| Formula | Symmetry | System | Functional | Remark | Volume [Å³/atom] |
|---|---|---|---|---|---|
| TaPdAg | I4mm | - | MACE-MPA-0 (machine-learned potential) | - | 16.6 |
| Y2Ni5Si2 | P4/mmm | - | vdW-DF-cx | - | 14.3 |
| Mn6SiGeC2 | I-42m | - | r2SCAN meta-GGA | - | 11.5 |
| MoSe2 | C2/m | - | DFT-LDA | - | 19.7 |
| AgGaTeS | I212121 | - | DFT (PBEsol) | - | 25.0 |
| SrZrSb | I4/mmm | under biaxial strain of +1.2% in the (001) plane | TM | - | 29.3 |
| Cd2MgS3 | Cc | - | PET-OMat-S (machine-learned potential) | - | 25.1 |
| Si4CGe3 | P3m1 | - | MS1 | - | 18.4 |
| C46H26Br6N8O12 | P-1 | pressure: 1 GPa | rVV10 | - | 10.7 |
| NbRhAu | I4mm | - | N12 | - | 16.2 |
| Ti10Zn8InGa | I4/mmm | - | r2SCAN meta-GGA | - | 15.6 |
| Mn3Pb | Pm-3m | - | DFT-LDA | not the ground state; doubtful | 13.4 |
| Pb2AlNbO6 | Fm-3m | -1.2% [110] uniaxial strain | r2SCAN meta-GGA | - | 12.0 |
| Mg2TaN3 | C2/c | -0.75% uniaxial strain along [010] | DFT (PBEsol) | - | 12.2 |
| Ca2Rh3Zn | R-3m | +2% [0001] uniaxial strain | PET-MAD-S 1.6 (machine-learned potential) | - | 17.8 |
| Hf2Cu2GaSiAs2 | P-4m2 | - | r2SCAN meta-GGA | - | 16.0 |
| TiMo7 | Cmmm | under biaxial strain of -3% in the (100) plane | SevenNet-l3i5 (machine-learned potential) | - | 15.6 |
| Nb4Al3 | I4/mmm | under biaxial strain of +1.5% in the (001) plane | r2SCAN meta-GGA | - | 17.7 |
| LaCuAl | P-6m2 | - | MS-PBEl | - | 22.5 |
| Ir5Ni7 | P3m1 | - | DFT (PBEsol) | - | 12.2 |
| C2F3N | P21/c | at 1.5 GPa | rVV10 | - | 12.7 |
| BaSrMg2In6 | C222 | -4.5% biaxial strain in the (001) plane | HSE06 hybrid DFT | - | 27.2 |
| HfPdAg | I4mm | - | DFT (PBEsol) | - | 17.1 |
| Sc6CSb | R-3 | - | r2SCAN meta-GGA | - | 21.3 |
| NaRb2Ag3BiSb | R3m | - | HSE06 hybrid DFT | - | 35.9 |
| C2H6Zn | P21/c | - | PET-OMat-S+D3(BJ) (machine-learned potential) | - | 9.7 |
| La2BiAs | P4/mmm | pressure: 1 GPa | PET-MAD-S 1.6 (machine-learned potential) | - | 32.2 |
| CsK2InBr4 | I4/mmm | pressure: 1 GPa | DFT (PBEsol) | - | 36.2 |
| ScInO3 | Pmn21 | - | HSE06 hybrid DFT | - | 11.1 |
| BaSr4Y4 | I4/mmm | - | SevenNet-l3i5 (machine-learned potential) | - | 42.4 |
| Ti4Mo3 | Cm | - | EAM (force field) | - | 16.6 |
| Mg2Pd6B | Fm-3m | -1.5% [110] uniaxial strain | SevenNet-l3i5 (machine-learned potential) | - | 15.0 |